Computed values

compound & space group & method & remark & excess enthalpy over a mechanical mixture of Cmmm IrPdO$_4$ and Cmmm IrPtO$_4$ [meV per atom] \\
\hline
PtPdIr$_{2}$O$_{8}$ & Immm, no. 71 & LDA & doubtful: it includes the strain energy of another functional's geometry & -4.648 \\